With r2SCAN+rVV10, we obtain for MgSb2Se4 [C2/m] (at 300 K) a median group velocity of heat-carrying phonons along the direction of lowest thermal conductivity of 0.93 km s⁻¹ and a median lifetime of the phonons responsible for heat conduction along the hardest heat-flow direction of 15 ps.

With PBEsol+SOC, we obtain for PtSnSi [R-3m, no. 166] an electron-phonon coupling parameter λep of 0.67, a relative contribution of the three lowest phonon branches to λ of 50 %, a superconducting Tc of 2.1 K, a superconducting critical temperature Tc (anisotropic calculation) of 2.1 K, a Tc^McMillan of 2.4 K and an Allen–Dynes Tc of 2.5 K.

Calculations on W3MoSe4S4 [P3m1, no. 156] (T/K = 300) with r2SCAN+rVV10 yield a phonon thermal conductivity in the a direction inside one 100 nm grain of 32 W/(m K), a lattice contribution to the thermal conductivity along b within one grain of size 100 nm of 32 W/(m K) and a lattice thermal conductivity along the c axis within a single 100 nm grain of 0.41 W/(m K).

Calculations on MgNi4O8 [R-3m, no. 166] with r2SCAN+U yield a r.m.s. amplitude of thermal vibration of Mg along the c-axis at T = 298 K of 0.066 Å, a r.m.s. amplitude of thermal vibration of Mg transverse to the c-axis at T = 298 K of 0.080 Å, a r.m.s. amplitude of thermal vibration of Ni along the c-axis at T = 298 K of 0.071 Å, a r.m.s. amplitude of thermal vibration of Ni transverse to the c-axis at T = 298 K of 0.051 Å, a r.m.s. amplitude of thermal vibration of O along the c-axis at T = 298 K of 0.075 Å and a r.m.s. amplitude of thermal vibration of O transverse to the c-axis at T = 298 K of 0.065 Å.

Calculations on valence-band holes in defect chalcopyrite ZnGa2Te4 with r2SCAN+SOC yield a maximum PF/τ at room temperature of 6.1 ×10¹⁰ W/(m K² s), a maximum PF/τ at 600 K of 19 ×10¹⁰ W/(m K² s) and a maximum PF/τ at 900 K of 35 ×10¹⁰ W/(m K² s).

With DFT (r2SCAN), we obtain for Lu2(SO4)3 [R-3c, no. 167] (remark: without LO-TO splitting) a highest phonon wavenumber at q = 0 (without LO–TO splitting) of 1272 cm⁻¹.

With DFT (r2SCAN), we obtain for CoGa3 [P4_2/mnm, no. 136] a thermal expansion coefficient along the a axis at room temperature of 10.8 ×10⁻⁶ K⁻¹, a thermal expansion coefficient along the b axis at room temperature of 10.8 ×10⁻⁶ K⁻¹ and a coefficient of thermal expansion (CTE) in the c direction at room temperature of 7.6 ×10⁻⁶ K⁻¹.

Calculations on skutterudite Co2Ge3S3 with DFT (r2SCAN) yield a highest LO frequency of the IR-active modes of 385 cm⁻¹.